With r²SCAN ΔSCF on r²SCAN+rVV10 geometries, we obtain for a surface Cu atom (bonded to 9 Cu, and to Zr of the adsorbate; 0.1 Å above the adsorbate-free surface's top heavy atom) beside intact adsorbed Zr(NEtMe)4 on adsorbate-free Cu(111) (θ = 0.67 nm⁻²) (remark: its lab check passed, but had no case like this) a Cu 2p3/2 binding energy (referenced to the Fermi level, calibrated to one measured line) of 932.64 eV, a copper 2p3/2 core-electron binding energy shift (ΔCEBE) from the same level in the substrate of -0.17 eV, a Cu 2p3/2 core-level shift excluding final-state screening, relative to the same line of the substrate of -0.24 eV and a final-state component of the Cu 2p3/2 CLS (referenced to the substrate line) of 0.07 eV.